| compound | space group | case | theory | remark | E_form [eV/atom] |
|---|---|---|---|---|---|
| Cs2MgSi | Cmcm | - | BEEF-vdW | - | 0.07 |
| Ta3W2Mo | P4/mmm | - | MACE-MPA-0 (machine-learned potential) | - | -0.14 |
| ScZrPtPd | F-43m | - | MS1 | doubtful: it includes the strain energy of another functional's geometry | -1.01 |
| GeCr2VSe6 | R3 | - | DFT-PBEsol | - | -0.44 |
| ScTeSe4 | C2/m | 2D sheet, 1-layer slab | HSE06+D3(BJ) | doubtful: it includes the strain energy of another functional's geometry | -0.55 |
| TlAsTe2 | R3m | - | r2SCAN+rVV10 | - | -0.12 |
| Ba3Rh3Cu2IrSn6 | F222 | - | DFT-PBEsol | doubtful: it relaxed to a cell whose proportions differ from the given one's by over 8% | -0.45 |
| Ni4CuAl5 | P4/mmm | - | hybrid DFT (HSE06) | doubtful: it includes the strain energy of another functional's geometry | -0.63 |